{"formula": "α-cristobalite SiO2(101) with 4.9 single silanols per nm²", "case": "band of the Si-O stretch of OH bonded to Si (mixed with the motion of the slab's own bonds; bend of OH bonded to Si; the lower in wavenumber of 2 such; one mode per cell) at the reacting site before the step Zn-O-H* + Hf(NMe2)4 → Zn-O-Hf(NMe2)3* + HNMe2 (earlier: ZnMe2 binds at O-H and loses Me as CH4, then H2O replaces the grafted group's Me with OH, releasing CH4), 1.6 nm² cell", "xc": "rev-vdW-DF2", "mean bond length ⟨r⟩ of the stretching bonds [angstrom]": 1.642}